Simulation summary

Calculations on a Ru_Cu center in CuBC4N4 (copper(I) tetracyanoborate) (space group P-43m) (site fraction 1/4) with rMS-RPBEl (remark: doubtful: it includes the strain energy of another functional's geometry) yield an energy of substitution of 2.52 eV.

With mBEEF, we obtain for a Pb_Zr center in ZrNb2CN2 (space group P-3m1) (site fraction 1/4) (remark: doubtful: it includes the strain energy of another functional's geometry) an energy of substitution of 6.60 eV.

With PET-MAD-S 1.6 (machine-learned potential), we obtain for a Ba_La center (next to 12 Ge) in La2IrGe3 (space group P6/mmm) (site fraction 1/8) an energy of substitution of 0.69 eV.

Calculations on an O_C center in TiNb4C4 (space group I4/m) (site fraction 1/16) with WC (remark: doubtful: it includes the strain energy of another functional's geometry) yield an energy of substitution of -2.42 eV.